DFT results

D023 Pd3In, +2% axial strain in the [001] direction
functional: hybrid DFT (HSE06)
computed energy gap: 0.00 eV